Computed values

gallium(III) antimonide (GaSb), gallium-site rhodium (Rh(Ga)) by r2SCAN+rVV10 with HSE06 band edges (remark: an unsure finite-size correction; spin-orbit coupling matters here, and is left out; less sure for a partly filled d or f shell; a lower state may be missing) => transition level ε(0/-) measured from the VBM 0.57 eV, transition level ε(0/-) measured down from the CBM 0.31 eV
bixbyite diindium trioxide in Ia-3, no. 206, nitrogen interstitial (N(i)), net spin moment: 0 μB for charge +3, 1 μB for charge +2 by r²SCAN (remark: a lower electronic state was found; one vibration describes it poorly; from an extrapolated curve; such values missed their lab check) => HR factor, q = +2, starting at the q = +3 geometry 56
α-cristobalite SiO2(101) surface with 4.9 single silanol groups/nm², reaction O-H* + O-SiH3* → (O)2SiH2* + H2 (later ligand exchange; following O-H* + SiH3(NiPr2) → O-SiH3* + HNiPr2; the grafted Si is bonded to one O of the surface), lateral cell size 1.63 nm² by HSE06-D3(BJ)//r2SCAN+rVV10 (remark: not checked against measurements) => reaction energy to the separated products -0.52 eV, reaction energy to the adsorbed products, before desorption -0.60 eV, energy of desorption of the volatile reaction product 0.07 eV
(110) MgF2, ligand transfer F* + BCl3 → Cl* + BFCl2, which hands Cl to a top Mg atom (originally bonded to 5 F; already with 1 Cl in place of as many F), A = 1.58 nm² per surface cell by RPBE//r2SCAN+rVV10 (remark: r2SCAN+rVV10 missed its lab check on barriers; a lower path may exist) => energy barrier from the adsorbed state 0.83 eV, transition state energy with respect to the separated reactants 1.04 eV, reverse activation barrier relative to the adsorbed products 0.25 eV
transition state no. 3 for the aqueous hydrolysis of the Si-O bond in the SiO2 cluster model Si(OH)2F-OSi(OH)3 by H2O, 6 further explicit waters, in pure water, associative path; at this point: H transfer by B3LYP-D4/C-PCM => distance between the central Si and the leaving O 1.870 Å, absolute value of the imaginary frequency 631 1/cm
α-Ga2O3 (R-3c) containing 2.6×10²¹ cm⁻³ substitutional Ge on Ga sites (6.25% site fraction), periodic dopants in charge state q = 0, undoped lattice parameters from r2SCAN, w/o SOC by HSE06 on r2SCAN geometries (remark: this method missed its lab check) => calculated Δ(E_C − E_V) of the pristine host with the same density n of jellium-compensated electrons -0.249 eV, m*_e,opt of the undoped host at matched carrier density with jellium compensation 0.492 m0, unscreened plasma energy ħω_p of the undoped host at the same electron density in jellium 2.70 eV
initially bare Ge(100), with buckled dimers (p(2×2)), then modified (added F: 12.5 per nm²), recoil ejection of GeF from the surface, kick along the outward normal to the group GeF as a whole, which has 2 Ge-Ge and 2 Ge-F bonds to the surface and whose Ge lies 1.73 Å below the highest atom, 1.28 nm² cell at 0 K, one trajectory after a recoil of 5.754 eV by r2SCAN molecular dynamics => sum of the sphere-projected local magnetic moments on the GeF at 15.71 fs 0.00 Bohr magnetons, sum of the sphere-projected local magnetic moments on the GeF at 33.33 fs 0.00 Bohr magnetons, sum of the sphere-projected local magnetic moments on the GeF at 52.95 fs 0.00 Bohr magnetons, sum of the sphere-projected local magnetic moments on the GeF at 75.83 fs 0.00 Bohr magnetons, sum of the sphere-projected local magnetic moments on the GeF at 98.71 fs 0.00 Bohr magnetons, sum of the sphere-projected local magnetic moments on the GeF at 121.6 fs 0.00 Bohr magnetons
clean α-Al2O3(0001), surface Al atom (bonded to 3 O, and to Se of the adsorbate; 0.3 Å above the adsorbate-free surface's top heavy atom) beside intact adsorbed H2Se, surface concentration Γ = 0.73 nm⁻² by HSE06 ΔSCF on r2SCAN+rVV10 geometries (remark: its lab check passed, but had no case like this; its calibration, in a metal, may not carry over; at best metastable, as a reacted form is lower) => Al 2p3/2 binding energy (referenced to the vacuum level of the adsorbate-free surface, calibrated to one measured line) 78.49 eV